Simulation summary

Within HSE06+D3(BJ), Br1 F1 I2 (#12) is found to have a calculated E_g of 1.89 eV.
Within r²SCAN, ordered Al0.8Ga0.2N (#71) (biaxially strained by -2.4% in the (001) plane) is found to have a calculated E_g of 3.94 eV.
As2 Ba1 O8 Ti1 (#12) was studied in evGW@r²SCAN, where its calculated E_g equals 6.50 eV.
Within r²SCAN0+SOC, AsF3 (Pna21) is found to have a calculated E_g of 7.84 eV.